DFT results

Crystal & Symmetry & Case & Method & Remark & Shortest He-Co interatomic distance [Å] & Shortest He-Al interatomic distance [Å] & He–vacancy distance (vacancy on the nearest ideal Al site) [Å] \\
\hline
cobalt aluminide & Pm$\bar{3}$m & V_Al–He complex, helium with 8 Co and 6 Al in its coordination shell & r2SCAN & run without spin, though r2SCAN would give the crystal moments & 2.48 & 2.78 & 0.00 \\